DFT results

Task: estimate the harmonic transition-state theory on optB88-vdW//rev-vdW-DF2 result for the reaction MoCp2(NH)* → MoCp2* + NH* on Mo/N-terminated β-Mo2N(001) (remark: the same calculation in rev-vdW-DF2 missed its lab check on barriers; the barrier may be far too high, as the path may not begin at the reactant's lowest pose).
Answer: lg(k$_{rev}$/s⁻¹) at 300 °C, site-normalised, unit coverages 3.5

Task: estimate the rev-vdW-DF2//r2SCAN+rVV10 result for the reaction H* + H* → H2(g) (recombinative desorption) at neighbouring atoms of two dimers in one row (Si-H and Si-H) on otherwise clean 2×1-reconstructed Si$_{0.75}$Ge$_{0.25}$(001) (surface cell area 2.41 nm²) (remark: not checked against measurements; one random arrangement of the alloy).
Answer: energy of reaction to the separated products 1.54 eV, ΔE(ads. products), pre-desorption reaction energy 1.48 eV and desorption energy E$_{des}$ (gaseous product) 0.07 eV

Q: What does r2SCAN+rVV10 give for the ligand transfer O* + SO2Cl2 → O-SO2Cl* + Cl*, which hands Cl to a top Zr atom (originally bonded to 6 O) on clean m-ZrO$_{2}$(-111) (surface unit cell of 1.33 nm²)?
A: The Bader charge of the reacting Zr at the TS is 2.66 e, the Bader charge of the reacting O at the TS is -1.20 e, the Bader charge of the reacting S at the TS is 2.90 e and the Bader charge of the reacting Cl at the TS is -0.23 e.

Task: estimate the binary-encounter-Bethe (BEB) theory on Hartree-Fock orbitals with an ωB97M-V threshold result for gaseous HfF2Cl2 (name: dichlorodifluorohafnium) (remark: not checked against measurements; Hartree-Fock's electronic state may differ from DFT's).
Answer: total electron ionization (EI) cross-section maximum 10.6 Å² and electron energy at the ionization cross section maximum 86 eV

Q: What does rev-vdW-DF2//r2SCAN+rVV10 give for the reaction MoCl5 → MoCl4* + Cl* at a full inhibitor layer of isopropanol (bound by iPrOH → C3H7O* + ½ H2; 3.9 per nm²), less one molecule per cell, on clean (110) surface of molybdenum (1.54 nm² surface unit cell) (remark: not checked against measurements; an unconfirmed saddle; the inhibitors move aside, over an unknown barrier)?
A: The TS energy relative to separated reactants is -5.73 eV.

Q: What does PBEsol with a finer k-mesh on r2SCAN+rVV10 geometries give for a shorted capacitor of tetragonal (P4mm) KNbO3 (001) between Pt(001) electrodes (17 cation planes thick, ending in NbO2, fcc Pt strained to fit the film, abrupt single-domain model) (remark: the same calculation in HSE06 missed its lab check; sensitive to the k-mesh; carriers spilled into the film in r2SCAN+rVV10, so barriers and fields reflect a pinned band edge, not the interface)?
A: The n-type Schottky barrier with polarisation pointing away from the interface is 0.06 eV, the Φ$_{n}$ (P pointing toward the interface) is -0.36 eV, the Φ$_{p}$ (P pointing away from the interface) is 1.49 eV and the Schottky barrier for holes Φ$_{Bp}$ (P toward the contact) is 1.91 eV.

Q: What does HSE06 hybrid DFT give for a substitutional arsenic impurity at the hafnium site in HfO$_{2}$ (P4$_{2}$/nmc, tetragonal) (remark: this charge state isn't settled)?
A: The minimum As–O interatomic distance in charge state +1 is 1.71 Å, the displacement of As from the lattice site in charge state +1 is 0.00 Å, the minimum As–O interatomic distance in charge state -1 is 1.81 Å, the displacement of As from the lattice site in charge state -1 is 0.46 Å, the minimum As–O interatomic distance in charge state -3 is 2.04 Å and the displacement of As from the lattice site in charge state -3 is 1.03 Å.

Q: What does ωB97M-V//ωB97X-D3(BJ) give for the gas-phase dissociation AlMe(NEt2)⁺ → Al(NEt2)⁺ + CH3 (remark: not checked against measurements)?
A: The D(0 K) is 3.66 eV.

Task: estimate the r2SCAN meta-GGA result for an In atom (bonded to 5 O and 1 H; to 6 O without the defect; 2.11 Å from the defect) at an O vacancy holding one H (charge +1; as H on metal; the missing O was bonded to 3 In and 1 Ga; nearest metals Ga at 1.9 Å, In at 2.2 Å, In at 2.4 Å, In at 2.6 Å and Ga at 3.6 Å) in amorphous InGaZnO$_{4}$ (remark: not checked against measurements; a learned potential made the glass; without the cell's charged background, about 0.2 eV higher per unit of positive charge; with the core hole its sign may differ).
Answer: initial-state chemical shift of the In 1s binding energy from its mean in the defect-free film -0.05 eV and initial-state chemical shift of the In 1s XPS binding energy from the same atom's defect-free value 0.37 eV

Task: estimate the PBEsol ΔSCF on r2SCAN+rVV10 geometries result for an N atom (in C3H10AlN; bonded to 3 C and Al) of reacted AlH3(NMe3) (split into C3H11AlN (on Co and Si) and H (on Co)) on bare CoSi2(111), ending in a Si-Co-Si trilayer (coverage 0.91 per nm²) (remark: not checked against measurements; other products may be lower; the hole is probably overscreened in this small cell).
Answer: core-level N 1s binding-energy shift (relative to N bonded to 3 C and Al in gaseous AlH3(NMe3), after adding the adsorbate-free surface's work function) -0.03 eV

Task: estimate the vdW-DF2 result for ZnMe2 adsorbed on bare Cu(111) (coverage 1.14 per nm², reacted: split into ZnCH3 (on Cu) and CH3 (on Cu), 1 Zn-C bond opened).
Answer: shortest adsorbate–surface C–Cu distance 2.04 Å

Q: What does HSE06-D3(BJ)//r2SCAN+rVV10 give for the etch step H2O2(g) → H2O (near the surface, with no covalent bond to it) + O (on a further Si and a further H), with the surface's Si-H parted (the first reaction of H2O2 near the Si-H end group's bond of (*Si)3SiH) on Si(111), with one H on each top Si atom (1.15 nm² cell) (remark: r2SCAN+rVV10 missed its lab check on barriers; another bond may react more easily)?
A: The activation energy E$_{a}$, referenced to the adsorbed state is 1.23 eV, the TS energy relative to separated reactants is 1.06 eV, the reverse barrier is 5.54 eV and the effective barrier, defined as the largest rise from any state to a later state is 1.23 eV.

Q: What does r2SCAN+rVV10 give for a surface O atom (bonded to 5 Al; 2.1 Å below the adsorbate-free surface's top heavy atom) beside reacted SiH2Cl2 (split into SiH2 (on O) and 2 × Cl (on Al)) on pristine α-Al$_{2}$O$_{3}$(0001) (surface concentration Γ = 0.73 nm⁻²) (remark: other products may be lower)?
A: The smallest bonded O–Al distance is 1.88 Å and the d$_{max}$(O–Al) is 2.19 Å.

Q: What does rev-vdW-DF2 on r2SCAN+rVV10 geometries give for one triplet O2 molecule in reduced-density amorphous SiO$_{2}$ (lowest-energy interstitial site of one cell, centre 3.14 Å from the nearest pristine host atom, shortest nonbonded contact O···O 3.15 Å) (remark: not checked against measurements; the glass is a bond-switching model; the search can miss sites where the gas takes an electron or reacts)?
A: The insertion energy (from the gas phase, negative when bound) is -0.21 eV.

Q: What does PBE0-D3(BJ) give for the gas-phase reaction Ni(CH2CHCH2)Cp → NiHCp + CH2CCH2 (remark: not checked against measurements)?
A: The ΔH$_{rxn}$ at 298 K is 256.6 kJ mol⁻¹ and the ΔS$_{reaction}$ (T = 298 K, P = 1 bar) is 189 J/(mol K).

Q: What does rev-vdW-DF2 on r2SCAN+rVV10 geometries give for lone Fe atom on a substrate-free pristine 1T-PtSe$_{2}$ single layer (remark: not checked against measurements; may not be converged)?
A: The out-of-plane migration barrier through the layer, starting at the deepest site is 0.88 eV.

Task: estimate the rev-vdW-DF2//r2SCAN+rVV10 result for MoCl5 adsorbed on a full inhibitor layer of butanoic acid (bound by nPrCOOH + NH2* → C4H7O2* + NH3; 4.3 per nm²) on amorphous Si$_{3}$N$_{4}$ with 4.3 NH$_{2}$ and 4.3 NH per 100 Å² of surface (1.16 nm² surface unit cell) (remark: not checked against measurements; its electronic state is in doubt; one patch of a glass that a learned potential made; the slab has a lower form).
Answer: energy of molecular adsorption, with negative values meaning bound -0.60 eV

Q: What does HSE06 ΔSCF give for an O atom (bonded to 3 Al at 1.74 to 1.97 Å; 1.1 Å from the defect's centre; 4.7 Å into the amorphous Al2O3 from the interface at the N face (000-1) of Al0.25Ga0.75N) at an O vacancy (charge +2; 3.9 Å into the amorphous Al2O3 from the interface at the N face (000-1) of Al0.25Ga0.75N) in a stack of Al$_{2}$O$_{3}$ on (0001)-oriented Al$_{0.25}$Ga$_{0.75}$N (remark: atoms' shifts narrowly missed their lab check; one small model of the interface; the glass has partly ordered; includes a wider rearrangement of the stack; atoms move off their sites)?
A: The E$_{B}$(O 1s, with defect) − E$_{B}$(O 1s, same atom without defect) is 1.28 eV.

Q: What does B2GP-PLYP-D3(BJ)//ωB97X-D3(BJ) give for gaseous Hf(MeCp)(NMe2) (name: (dimethylamido)(methylcyclopentadienyl)hafnium) (remark: not checked against measurements; a ground state's spin is unsure)?
A: The vertical IE is 5.87 eV and the AIE (cation rearranges) is 5.28 eV.

Q: What does HSE06 (partly with r2SCAN force constants) + T-matrix and Boltzmann transport give for a substitutional gadolinium impurity at the carbon site in 3C-SiC (Gd relaxes away from the ideal site, net defect charge +3, phonon scattering by carriers not included) (remark: the same calculation in r2SCAN missed its lab check on dopants that give free carriers; the defect's scattering is probably a little low; may not be converged in the phonon mesh; rough, as it's largely extrapolated to long waves; from a small supercell, whose images affect the defect strongly)?
A: The 300 K lattice thermal conductivity at a defect density of 1E21 cm-3 is 25.7 W/(m·K).

Task: estimate the scalar-relativistic r2SCAN result for a pair of neutral Ne and Cs atoms in vacuum (lowest electronic state found, unrestricted calculation).
Answer: net number of unpaired electrons at 0.2 Å 1, net number of unpaired electrons at 0.25 Å 1, net number of unpaired electrons at 0.3 Å 1, net number of unpaired electrons at 0.4 Å 3, net number of unpaired electrons at 0.45 Å 3 and net number of unpaired electrons at 0.5 Å 3

Task: estimate the r2SCAN with semicore states result for an O atom (bonded to 3 In and 1 Zn at 2.03 to 2.38 Å) in amorphous oxide with a metal composition of In:Ga:Zn = 2:1:1 (defect-free, melt-quenched sample 2) (remark: such values missed their lab check; a learned potential made the glass).
Answer: ¹⁷O quadrupolar coupling constant C_Q 1.93 MHz

Task: estimate the ωB97M-V/SMD//B3LYP-D4 result for the second transition state in the aqueous cleavage of the Si-Si bond of Si(OH)2F-SiH3 (a cluster model of silicon) by water (3 further explicit waters, in pure water, associative path; at this point: Si-Si breaks and 3 H transfers).
Answer: Si–Si(leaving group) Wiberg bond index 0.13, IAO charge on the central Si atom 1.97 e and IAO atomic charge on the departing Si atom -0.31 e

Q: What does PBE0-D3(BJ)/SMD//B3LYP-D4 give for Si-O bond cleavage in Si(OH)$_{3}$-OH by HF$_{2}$⁻ in aqueous solution (3 additional explicit H₂O, etchant at 1 mol L⁻¹, associative reaction path) (remark: this method missed its lab check; the change with temperature is unreliable)?
A: The log10 of the reaction rate per bond in 1/s from the Eyring equation at 80 °C with 1 M etchant is 3.5.

Q: What does PBEsol (partly with r2SCAN force constants) + T-matrix and Boltzmann transport give for a substitutional gallium impurity at the zinc site in ZnO (q = +1, n$_{def}$ = 1 × 10²⁰ cm⁻³, no scattering by free carriers) (remark: the same calculation in r2SCAN missed its lab check on dopants that give free carriers; the defect's scattering is probably a little low)?
A: The 300 K lattice thermal conductivity k$_{⊥c}$ is 41.5 W/(m·K) and the lattice contribution to the thermal conductivity in the c direction at room temperature is 45.1 W/(m·K).

Task: estimate the LAK on r2SCAN geometries result for an O atom (bonded to 3 Ga; 3.50 Å from the defect) at an O vacancy holding one H (charge +1; as H on metal; the missing O was bonded to 4 Ga; nearest metals Ga at 1.8 Å, Ga at 2.1 Å, Ga at 2.2 Å, Ga at 2.3 Å and Ga at 3.4 Å) in amorphous Ga$_{2}$O$_{3}$ (remark: such values missed their lab check; a learned potential made the glass).
Answer: ¹⁷O quadrupolar coupling constant C_Q 3.32 MHz

Task: estimate the HSE06-D3(BJ)//r2SCAN+rVV10 result for the reaction SiH3CH3(g) → SiH3* + CH3* (dissociative adsorption) at two bonded surface atoms (bare Ge and bare Ge) on otherwise H-passivated Ge(110) surface (surface cell area 1.36 nm²) (remark: r2SCAN+rVV10 missed its lab check on barriers).
Answer: E$_{a}$ (relative to the adsorbed state) 1.65 eV, transition state energy with respect to the isolated reactants 1.09 eV, reverse barrier 2.78 eV and energetic span of the reaction path (largest rise from any state to a later one) 1.65 eV

Task: estimate the r2SCAN+rVV10 result for gaseous InCl3.
Answer: ΔE for 2 monomers → dimer, per dimer -1.41 eV

Task: estimate the harmonic transition-state theory on r2SCAN+rVV10//rev-vdW-DF2 result for the reaction Ru(Me-amd)* → Ru(CH3NC(CH3)NCH2)* + H* on Ru(10-11) (Me-amd: N,N'-dimethylacetamidinate) (remark: the same calculation in rev-vdW-DF2 missed its lab check on barriers).
Answer: log10 k$_{fwd}$ (s⁻¹) at 200 °C 7.8, log10 k$_{fwd}$ (s⁻¹) at 300 °C 8.8, log10 k$_{fwd}$ (s⁻¹) at 400 °C 9.6 and lg(k$_{rev}$/s⁻¹) at 300 °C, site-normalised, unit coverages 4.2

Task: estimate the PBEsol on HSE06 geometries result for a hydrogen interstitial defect paired with a hydrogen interstitial defect in ordered Hf$_{0.5}$Zr$_{0.5}$O$_{2}$ (Pc, monoclinic) (polar orthorhombic phase, Hf and Zr in alternate (001) planes, charge -1, spin 1/2, about C1 symmetry, nucleus: O with 2 Zr at 2.05 to 2.18 Å, 1 Hf at 2.10 Å and 1 H at 2.25 Å, 2.18 Å from the atom with the most spin) (remark: this charge is never the stable one).
Answer: Fermi contact hyperfine coupling a$_{iso}$ of ¹⁷O -4.15 MHz, oxygen-17 anisotropic hyperfine constant b, defined by A∥ = a + 2b -4.85 MHz, ¹⁷O NQCC 1.38 MHz and net spin within the atom's Voronoi cell 0.035 electrons

Task: estimate the r2SCAN with semicore states result for an O atom (bonded to 1 Ga and 2 Zn at 1.84 to 1.97 Å) in amorphous oxide with a metal composition of In:Ga:Zn = 1:1:2 (defect-free, melt-quenched sample 3) (remark: such values missed their lab check; a learned potential made the glass).
Answer: ¹⁷O quadrupolar coupling constant C_Q 6.22 MHz

Task: estimate the r2SCAN+rVV10 result for a rutile cell of 8 TiO$_{2}$ formula units with 2 Ti replaced with Al and 1 O atom removed (most stable configuration found, cell and ions fully relaxed, Cm symmetry, ideal rutile axes (a ≤ b)) (remark: not checked against measurements; a lower form of the rutile cell exists; undoped rutile TiO2 comes out much too soft; includes local shifts around the defects).
Answer: mean Ti polar displacement ⟨u$_{a}$⟩ 0.038 Å, mean Ti polar displacement along the b axis 0.038 Å, polar displacement parallel to c averaged over titanium sites 0.042 Å and formal-charge ionic polarization 12.4 μC/cm2